* Si(001)-(2×1):H surface (termination intact outside the sites involved), band of the antisymmetric deformation of SiH3 bonded to Ge (2 modes per cell) at the reacting site after the step SiH3Cl(g) → SiH3* + Cl* (at neighbouring atoms of two dimers in one row (bare Ge and bare Ge)), in-plane cell area of 2.4 nm²: PBEsol (remark: not checked against measurements; the product may have lower forms; rough, from few k-points) per-cell infrared absorption intensity summed over x and y in the surface plane 120 km/mol
* amorphous SiO2 with 4.1 OH per nm², band of the Si-O stretch of OH bonded to Si (mixed with the motion of the slab's own bonds; 3 modes per cell) at the reacting site before the step O-H* + SiMe3Cl → O-SiMe3* + HCl, 1.5 nm² cell: PBEsol (remark: not checked against measurements; one small patch, and a learned potential made the glass; rough, from few k-points) per-cell infrared absorption intensity summed over x and y in the surface plane 450 km/mol
* NH2/NH-terminated β-Si3N4(0001) (6.0 NH2 nm⁻², 6.0 NH nm⁻²), band of the rock of NH2 bonded to Si (4 modes per cell) at the reacting site before the step N-H* + Hf(MeCp)2Me(OMe) → N-Hf(MeCp)2(OMe)* + CH4, in-plane cell area of 1.5 nm²: r2SCAN+rVV10 (remark: not checked against measurements) out-of-plane IR intensity per cell 5.7 km/mol
* hydroxylated m-HfO2(-111) with 2.3 terminal and 2.3 bridging OH groups per nm², band of the symmetric C-H stretch of CH3 bonded to C (one mode per cell) at the reacting site after the step O-H* + ZnEt2 → O-ZnEt* + C2H6, in-plane cell area of 1.3 nm²: r2SCAN+rVV10 (remark: not checked against measurements; the product may have lower forms) out-of-plane IR intensity per cell 4.9 km/mol
* hydroxylated α-Al2O3(0001), with 15.3 bridging OH per nm², band of the bend of OH bonded to two Al and Mo (the 2nd highest in wavenumber of 4 such; one mode per cell) at the reacting site after the step O-H* + MoOCl4 → O-MoOCl3* + HCl, 1.4 nm² cell: r2SCAN+rVV10 (remark: not checked against measurements; the product may have lower forms) out-of-plane IR intensity per cell 53 km/mol